Formula & Symmetry & Theory & Hole effective mass in the ab plane [mₑ] & Hole eff. mass (c direction) [mₑ] \\
\hline
LaHfSbO₆ & P312, No. 149 & r2SCAN & 11 & 5.2 \\